Calculated properties

F in an interstitial site at the interface between ScSi(010) and the Si(001) substrate (1.69·10¹⁴ at./cm²) was studied in r2SCAN (remark: the Fermi level reaches a band edge; an idealized interface; this method failed its lab check), where its shift of the electron barrier (doped less clean) equals 0.01 eV.

Within r2SCAN+rVV10 with HSE06 band edges, monoclinic SrBiO3(010) deposited on cubic TiNiSn(110) is found to have a valence offset (film less substrate) of -0.89 eV and a conduction offset (film less substrate) of -0.40 eV.

Within r2SCAN, the β-Ga2O3(001)/ScNiGa2 interface is found to have an interface energy of -0.23 J/m².

Within r2SCAN+rVV10, a film of cubic ZrO2(110) on fcc Ni(110) (remark: this method missed its lab check) is found to have a static permittivity of the film's bulk crystal along the normal of 37.8 and an electronic permittivity of the film's bulk crystal along the normal of 5.33.

Within r2SCAN+rVV10, a film of cubic LaMg(111) on trigonal BaMg2Sb2(0001) (remark: this method failed a lab check: work of separation) is found to have a work of separation of 1.55 J/m².

PtSc on top of amorphous ZrO2 was studied in r2SCAN (remark: a learned potential made the glass; this method failed a lab check: effective work function on HfO₂), where its effective work function equals 3.675 eV.

1L-PtS2 supported on Sb(01-12) was studied in r2SCAN+rVV10 with HSE06 band edges (remark: this method failed a lab check: a barrier's change between two contacts, against spectra), where its electron barrier equals 0.625 eV and its hole barrier equals 2.026 eV.

Within r2SCAN+rVV10, a film of hexagonal Ti2AlC(0001) on tetragonal Cu2CdSiTe4(103) (remark: this method failed a lab check: work of separation) is found to have a work of separation of 2.99 J/m².

β-Al1.5In0.5O3/β-Ga2O3 grown on β-Ga2O3(001) was studied in a dielectric-dependent hybrid + SOC, where its electron barrier from the first layer into the second equals -0.813 eV, its theoretical first layer's gap equals 6.107 eV and its theoretical second layer's gap equals 5.041 eV.

Within r2SCAN+rVV10, a film of tetragonal Zr3GeO8(001) on rock-salt NbN(100) (remark: this method missed its lab check) is found to have a static permittivity of the film's bulk crystal along the normal of 15.7 and an electronic permittivity of the film's bulk crystal along the normal of 4.56.

Within r2SCAN+rVV10 with HSE06 band edges, cubic CdS(111)A deposited on trigonal Ge2Sb2Te5(0001) is found to have a valence offset (film less substrate) of -0.80 eV and a conduction offset (film less substrate) of 0.98 eV.

Within r2SCAN+rVV10, P-4m2 InGaP2(100) [zincblende (110)] on Pnma GeSe(001) is found to have a work of separation of 0.72 J/m², a shortest distance across of 2.36 Å and an interface dipole of 0.46 eV.

Within r2SCAN, crystalline MoTaC2 on top of amorphous HfO2, with 4.5 O/nm² at the interface (remark: a learned potential made the glass; this method failed its lab check) is found to have an effective work function of 4.075 eV.

Within r2SCAN+rVV10, a film of δ-TaNi3(100) on hexagonal BeO(10-10) (remark: this method failed a lab check: work of separation) is found to have a work of separation of 1.64 J/m².

Within r2SCAN+rVV10 with HSE06 band edges, Im-3m Nb(100) on R-3 Y6WO12(01-12) (remark: this method failed a lab check: a barrier's change between two metals on one substrate) is found to have an electron barrier of 0.41 eV and a hole barrier of 4.00 eV.

Within r2SCAN+rVV10 with HSE06 band edges, 1L-GaTe supported on Co(10-10) (remark: this method failed a lab check: a barrier's change between two contacts, against spectra) is found to have an electron barrier of 0.632 eV and a hole barrier of 1.49 eV.